DFT results

At the r²SCAN+rVV10 shifted to the HSE06 gap level, monoclinic CrSe3 (P21/c, monoclinic) shows a theoretical absorption onset relative to the band gap of 0.17 eV, a direct absorption onset at α = 10 μm⁻¹ of 1.95 eV, an α_direct at λ = 589 nm of 16 per μm and a photovoltaic efficiency limit of a 0.5 μm film from direct optical transitions of 25.1 %. According to DFT (r2SCAN), orthorhombic Al4NiHo (Cmcm, orthorhombic) has a plasma frequency ωp of 4.44 eV, a Fermi velocity vF (rms) of 6.17 ×10⁵ m/s, a ρ·λ of 16.6 ×10⁻¹⁶ Ω m², a lowest Drude plasma frequency of 2.91 eV, a largest principal plasma frequency of 5.22 eV and a resistivity × MFP along the best axis of 12.2 ×10⁻¹⁶ Ω m². According to DFT (r2SCAN), monoclinic RhNiB (C2/m, monoclinic) has a reflectivity at 450 nm of 46 %, a reflectivity at 550 nm of 53 %, a reflectivity at 633 nm of 56 % and a reflectivity at 650 nm of 56 %. According to hybrid DFT (HSE06), tetragonal ReTl2Cl5F (I4mm, tetragonal) has a theoretical smallest direct band-gap energy Eg,dir of 2.97 eV. According to DFT (r2SCAN), monoclinic Pt5Rh5V2 (C2/m, monoclinic) has a bulk modulus B0 of 274 GPa. At the r²SCAN+rVV10 level, monoclinic YSm2Rb3Te6 (C2/m, monoclinic) shows an electron effective mass of 0.50 m0. At the DFT (r2SCAN) level, tetragonal Sn4Pd3La2Ge (P-4m2, tetragonal) shows a density of states at the Fermi level of 0.46 per eV per atom. At the DFT (r2SCAN) level, tetragonal YbClF (P4/nmm, tetragonal) shows an average Bader volume of Yb of 14.8 Å^3, an average Bader volume of Cl of 24.9 Å^3 and an average Bader volume of F of 11.8 Å^3.